First-principles data

Within HSE06 on r2SCAN geometries, an O atom (bonded to 1 In, 1 Ga and 2 Zn; 3.44 Å from the defect) at interstitial H (charge -1; as H on metal; nearest metals In at 1.8 Å, Zn at 2.7 Å, Zn at 2.7 Å, Ga at 2.9 Å and Ga at 3.3 Å) in low-density a-InGaZnO4 (ρ = 5.24 g/cm³) (remark: such values missed their lab check; a learned potential made the glass; usually not the lowest form at this charge) is found to have a ¹⁷O QCC (C_Q) of -2.86 MHz.
P42/nmc tetragonal ZrO2 containing 6.25% indium and 6.25% tantalum on the metal sites (stress-free, one quasi-random Zr28In2Ta2O64 cell) was studied in HSE06 on r2SCAN+rVV10 geometries (remark: not checked against measurements), where its top of the occupied states relative to that of the polar Pca2_1 phase, anion-aligned equals -0.15 eV and its CBO with respect to the polar Pca21 phase, aligned at the anions equals 0.04 eV.
Within optB88-vdW//rev-vdW-DF2, TaH3 adsorbed on N-terminated ε-TaN(10-11) (remark: the same calculation in rev-vdW-DF2 missed its lab check) is found to have an energy of formation from Ta(s) and H2(g) of -1.23 eV.
The reaction Si-O + HF → Si-F + H-O of one molecule with one Si-O bond in amorphous MgSiO3 (at the bond with the lowest transition state found) was studied in r2SCAN+rVV10 (remark: barely checked against measurements; a learned potential made the glass; probably about 0.2 eV too low, to judge by coupled cluster on molecules; the search is unsure in glasses with a metal; the molecule may have easier ways to react; the attacked bond doesn't fully break; includes the molecule's move from another atom, where it may react more easily), where its activation energy relative to the molecule's lowest-energy state next to the bond equals 0.79 eV.
Copper in an interstitial position paired with a nitrogen substitutional on oxygen in α-quartz O2Si (charge +2, spin 1, about C1 symmetry, nucleus: Cu with 1 N at 1.85 Å and 2 O at 1.91 to 2.21 Å, part of the defect, 1.85 Å from the atom with the most spin) was studied in DFT-HSE06, where its integrated spin magnetization in the atom's Voronoi volume equals 0.760 electrons, its l = 0 projected spin population in the atom's PAW sphere equals 0.039 electrons, its spin-up minus spin-down p occupation in the atom's PAW sphere equals -0.001 electrons and its d-projected spin magnetization within the atom's PAW sphere equals 0.708 electrons.
V,N-codoped polar orthorhombic Hf0.5Zr0.5O2 (Pca2₁) with V on 6.25% of cation sites and N on 3.12% of anion sites (stress-free, one quasi-random Hf15Zr15V2O62N2 cell) was studied in r2SCAN+rVV10 (remark: not checked against measurements), where its one third of the trace of the optical dielectric tensor equals 5.09.
Methoxo(methyl)bis(methylcyclopentadienyl)hafnium adsorbed on amorphous Ta2O5 with 4.7 OH/nm² (1.27 nm² cell) was studied in transition-state theory on optB88-vdW//r2SCAN+rVV10 (remark: not checked against measurements; one patch of a glass that a learned potential made; the adsorbed molecule has a nearly broken bond; the slab has a lower form), where its Arrhenius activation energy for molecular desorption (250 °C) equals 1.89 eV, its log10[k_des,mol (s⁻¹)] at 150 °C equals -0.8, its log10[k_des,mol (s⁻¹)] at 250 °C equals 3.5, its log10[k_des,mol (s⁻¹)] at 350 °C equals 6.5 and its log10[k_des,mol (s⁻¹)] at 450 °C equals 8.5.
The reaction O-H* + MoO2Br2 → O-MoO2Br* + HBr at a full inhibitor layer of acetic acid (bound by AcOH + OH* → C2H3O2* + H2O; 5.4 per nm²) on amorphous Al2O3 with 7.2 OH/nm² (1.11 nm² cell, gas at 10 Pa) was studied in transition-state theory on HSE06-D3(BJ)//r2SCAN+rVV10 (remark: not checked against measurements; one patch of a glass that a learned potential made; the reference layer relaxed to a lower form; the slab has a lower form; with estimated vibrations), where its log10 of the net rate per site in s⁻¹ at 250 °C, ignoring competing reactions equals -8.4, its log10 of the net rate per site in s⁻¹ at 400 °C, ignoring competing reactions equals -6.6 and its log10 of the net rate per site in s⁻¹ at 550 °C, ignoring competing reactions equals -5.5.
Within B2GP-PLYP-D3(BJ)//ωB97X-D3(BJ), the gas-phase ion-pair formation e⁻ + ZrCl(NMe2) → Zr(NMe2)⁺ (rearranged) + Cl⁻ + e⁻ (remark: not checked against measurements; a ground state's spin is unsure) is found to have an Eth (thermochemical, 0 K) of 7.41 eV.
The reaction Si-C + NH3 → Si-NH2 + H-C of one molecule with one Si-C bond in silicon oxycarbide (amorphous, 9 at% C, 0 at% H, model formula Si42C10O64) (at one 1.89 Å bond picked as typical, with the attacked Si bonded to 2 O and 2 C, and the leaving C to 4 Si at angles of 84°, 103° and 112° to the bond) was studied in transition-state theory on r2SCAN+rVV10 (remark: not checked against measurements; the glass is a bond-switching model; other bonds change too; no tunnelling or back reaction), where its log10(r/s⁻¹) for the per-bond rate r at 400 °C and an equilibrium gas pressure of 1 bar equals -21.8 and its log10(r/s⁻¹) for the per-bond rate r at 900 °C and an equilibrium gas pressure of 1 bar equals -10.5.
Within optB88-vdW//rev-vdW-DF2, the loss of one Cl atom from adsorbed BCl2 to the Ru(0001) surface, leaving BCl* and Cl* (remark: the same calculation in rev-vdW-DF2 missed its lab check) is found to have a forward barrier Ea,fwd, referenced to the adsorbed reactant of 0.04 eV.
The reaction AsH3(g) → AsH2* + H* (dissociative adsorption) at the two atoms of one dimer (bare Si and bare Si) on clean Si(001)-2×1, with one P atom in the nearest like top site that isn't bonded to the site (2.36 nm² cell) was studied in HSE06-D3(BJ)//r2SCAN+rVV10 (remark: r2SCAN+rVV10 missed its lab check on barriers), where its TS energy vs. separated reactants equals -0.52 eV and its backward reaction barrier equals 2.14 eV.
Within ωB97X-D3(BJ), gaseous NMe3⁺ (doublet, cation of: trimethylamine) is found to have a shortest distance between bonded carbon and hydrogen atoms of 1.096 angstrom, a r_max(C–H) of 1.104 angstrom and a bond distance d(C–N) of 1.445 angstrom.
cobalt segregated at the Cu(111)∥N-terminated wz-AlN(000-1) coincidence interface (one solute atom per 0.72 nm², matched at 13:9 surface cells, rotated by 13.9°, AlN strained by -2.2% and -2.2%) was studied in RPBE (remark: the same calculation in r2SCAN missed its lab check; an idealized interface, with no sites tried inside the AlN; the fracture surfaces are metastable; the conductor would break within itself first; includes a transfer of charge that parted faces wouldn't have), where its Rice-Wang ΔW_sep per solute, solute retained on the cleaved AlN surface (< 0 embrittling) equals -1.52 eV.
Within r2SCAN+rVV10, the reaction O-[C3H9Si]* + MoO2Cl2 → O-MoOCl2(O[C3H9Si])* at a full inhibitor layer of (dimethylamino)trimethylsilane (bound by SiMe3(NMe2) + H* → SiC3H9* + C2H7N; 2.0 per nm²), less one molecule per cell, on β-Si3N4(0001) slab carrying 6.0 OH and 6.0 NH surface groups per nm² (1.50 nm² cell) (remark: not checked against measurements; an unconfirmed saddle; the slab has a lower form) is found to have an apparent activation energy relative to the separated reactants of 1.70 eV and an activation energy from the adsorbed state of 2.46 eV.
the aqueous-phase reaction of Al(OH)2(OAlF2(H2O))(H2O) with HF to give AlF3(H2O) and Al(OH)3(H2O) (undissociated molecules at 1 mol/L in pure water, no explicit solvent) was studied in ωB97M-V/SMD//B3LYP-D4 (remark: checked against only a few measurements; the continuum hydrates HF too weakly), where its ΔG at 25 °C equals -16.5 kJ mol⁻¹ and its ΔE_rxn (electronic) equals 0.8 kJ mol⁻¹.